Computed values

Task: estimate the PBEsol on HSE06 geometries result for the (As_Si + Sc_Si) complex in 4H-silicon carbide [P63mc, #186] (4H polytype, charge +1, spin 1/2, on the hexagonal site of Si and the quasi-cubic site of Si, about Cs symmetry, nucleus: Si with 4 C at 1.87 to 1.89 Å, 4.5 Å from the atom with the most spin, mean of 2 alike) (remark: the isotropic part lacks core polarization).
Answer: ²⁹Si isotropic hyperfine coupling constant -3.16 MHz and anisotropic part b of the silicon-29 hyperfine interaction (where A∥ = a + 2b) -2.12 MHz